Computed values

La6SbBi2As3 in C2, no. 5 by DFT-r2SCAN (remark: doubtful: it includes the strain energy of another functional's geometry) -> ΔH_mix relative to La6SbBi5 (C2/m) and La6SbAs5 (C2/m) 25.88 meV/atom